At the r²SCAN + T-matrix and Boltzmann transport level, a Cr dopant on a Ga site (Cr_Ga) in GaP (gallium monophosphide) (q = -1, S = 4/2, without phonon–carrier scattering, n_def = 1×10²⁰ cm⁻³) (remark: this method missed its lab check on dopants that give free carriers; the defect's scattering is probably a little low; leaves out scattering by the defect's spin or reorientation; rough, as its electronic state depends on the k-points) shows a lattice thermal conductivity reduction at 300 K of 78 % and an additional thermal resistivity at 300 K of 35 m K/kW. At the PBEsol (partly with r²SCAN force constants) + T-matrix and Boltzmann transport level, a Re dopant on a Mg site (Re_Mg) in MgO (magnesium monoxide) (q = +2, S = 3/2, without phonon–carrier scattering, n_def = 1×10²⁰ cm⁻³) (remark: the same calculation in r2SCAN missed its lab check on dopants that give free carriers; the defect's scattering is probably a little low; leaves out scattering by the defect's spin or reorientation) shows a lattice thermal conductivity reduction at 300 K of 34 % and an additional thermal resistivity at 300 K of 9.6 m K/kW. At the r²SCAN + T-matrix and Boltzmann transport level, a H dopant on a N site (H_N) in BN (boron nitride) (F-43m) (charge state 0, optimized geometry with off-center H, 1E20 defects/cc) (remark: this method missed its lab check) shows a lattice thermal conductivity reduction at 300 K of 66 % and an additional thermal resistivity at 300 K of 2.3 m K/kW. According to PBEsol (partly with r²SCAN force constants) + T-matrix and Boltzmann transport, an interstitial Cr atom (Cr_i) in zinc-blende Ge0.5Si0.5 (modeled as ordered, net defect charge +1 e, 2S = 5, defects at 1 × 10²⁶ m⁻³, scattering by free carriers omitted) (remark: the same calculation in r2SCAN missed its lab check on dopants that give free carriers; leaves out scattering by the defect's spin or reorientation; the real, disordered material conducts heat much less well) has a lattice thermal conductivity reduction at 300 K of 50 % and an additional thermal resistivity at 300 K of 9.2 m K/kW. According to PBEsol (partly with r²SCAN force constants) + T-matrix and Boltzmann transport, a Ti dopant on a B site (Ti_B) in c-boron monoarsenide (Q = -1 e, N_unpaired = 2, Ti shifted off the lattice site (quasi-interstitial with adjacent vacancy), free-carrier scattering omitted, N_defect = 1 x 10^20 cm^-3) (remark: the same calculation in r2SCAN missed its lab check on dopants that give free carriers; leaves out scattering by the defect's spin or reorientation; from a small supercell, whose images affect the defect strongly; sensitive to a small gap between the defect's levels) has a lattice thermal conductivity reduction at 300 K of 93 % and an additional thermal resistivity at 300 K of 10 m K/kW. According to PBEsol (partly with r²SCAN force constants) + T-matrix and Boltzmann transport, a La dopant on a Si site (La_Si) in 4H-carborundum (P63mc) (4H, site Si_k, charge 0, 2S = 1, n_def = 1 × 10²⁰ cm⁻³, directional avg.) (remark: the same calculation in r2SCAN missed its lab check; leaves out scattering by the defect's spin or reorientation; from a small supercell, whose images affect the defect strongly; the force constants are rough; sensitive to a small gap between the defect's levels) has a lattice thermal conductivity reduction at 300 K of 73 % and an additional thermal resistivity at 300 K of 6.5 m K/kW. According to HSE06 (partly with r²SCAN force constants) + T-matrix and Boltzmann transport, Ni on In's site in bixbyite In2O3 (Ia-3) (S6-symmetric In site, charge -1, 2 unpaired electrons, no free-carrier scattering, 1e20 defects/cm³) (remark: the same calculation in r2SCAN missed its lab check on dopants that give free carriers; the defect's scattering is probably a little low; leaves out scattering by the defect's spin or reorientation) has a lattice thermal conductivity reduction at 300 K of 3.3 % and an additional thermal resistivity at 300 K of 2.7 m K/kW. At the HSE06 (partly with r²SCAN force constants) + T-matrix and Boltzmann transport level, an interstitial As atom (As_i) in GaN (gallium mononitride) (q = +3, defect density 1×10²⁰ cm⁻³, without phonon-carrier scattering, orientational average) (remark: the same calculation in r2SCAN missed its lab check on dopants that give free carriers; the defect's scattering is probably a little low) shows a lattice thermal conductivity reduction at 300 K of 64 % and an additional thermal resistivity at 300 K of 7.6 m K/kW. According to r²SCAN + T-matrix and Boltzmann transport, Si on Te's site in ZnTe (F-43m) (charge -2, no free-carrier scattering, 1e20 defects/cm³) (remark: this method missed its lab check on dopants that give free carriers; the defect's scattering is probably a little low; the change in the bonds probably reaches beyond the atoms calculated) has a lattice thermal conductivity reduction at 300 K of 23 % and an additional thermal resistivity at 300 K of 17 m K/kW. According to r²SCAN + T-matrix and Boltzmann transport, an interstitial Ti atom (Ti_i) in AlN (aluminium nitride) (charge state +2, 2 unpaired electrons, free-carrier scattering neglected, defect concentration 1 × 10²⁰ cm⁻³, directionally averaged) (remark: this method missed its lab check on dopants that give free carriers; the defect's scattering is probably a little low; leaves out scattering by the defect's spin or reorientation) has a lattice thermal conductivity reduction at 300 K of 56 % and an additional thermal resistivity at 300 K of 3.7 m K/kW. According to r²SCAN + T-matrix and Boltzmann transport, Co on Zn's site in wurtzite ZnO (P63mc) (charge +1, 4 unpaired electrons, no free-carrier scattering, 1e20 defects/cm³, averaged over directions) (remark: this method missed its lab check on dopants that give free carriers; the defect's scattering is probably a little low; leaves out scattering by the defect's spin or reorientation; the change in the bonds probably reaches beyond the atoms calculated) has a lattice thermal conductivity reduction at 300 K of 9.1 % and an additional thermal resistivity at 300 K of 2.1 m K/kW. At the PBEsol (partly with r²SCAN force constants) + T-matrix and Boltzmann transport level, the selenium monovacancy (V_Se) in ZnSe (zinc monoselenide) (defects of charge +2 at 1 × 10²⁰ cm⁻³, no scattering by free electrons or holes) (remark: the same calculation in r2SCAN missed its lab check on dopants that give free carriers; the defect's scattering is probably a little low; a lower structure may have been missed; this charge state may not be the stable one) shows a lattice thermal conductivity reduction at 300 K of 49 % and an additional thermal resistivity at 300 K of 53 m K/kW.